First-principles data

BiAuF₆ in Fm3̄m | r²SCAN (remark: doubtful: a missing or small moment may come from starting with too little spin, or none) | density of states within about 0.2 eV of the Fermi level 0.449 states/eV per atom
ZrRu₄Si₃ in P4/mmm, on the lattice of ZrRu4Al3 | r²SCAN+rVV10 | density of states within about 0.2 eV of the Fermi level 0.179 states/eV per atom
Co₂Ni₂GeSi in P4mm | GGA-PBEsol | density of states within about 0.2 eV of the Fermi level 1.181 states/eV per atom | spin polarisation near the Fermi level -36.88 % | largest spin moment on one atom 0.342 μB
Ti₄C₂SnP in P6̄m2 | AM05 | density of states within about 0.2 eV of the Fermi level 0.338 states/eV per atom
La₃Te₂S in P3̄m1, at 2 GPa | HISS | density of states within about 0.2 eV of the Fermi level 0.501 states/eV per atom
Y₃ScIr₄ in P4/mmm | r²SCAN | density of states within about 0.2 eV of the Fermi level 0.297 states/eV per atom
TaPtS₃Se in P3m1 | HSE | density of states within about 0.2 eV of the Fermi level 0.276 states/eV per atom
Ca₃In₂Ga in Cmmm | HSE | density of states within about 0.2 eV of the Fermi level 0.344 states/eV per atom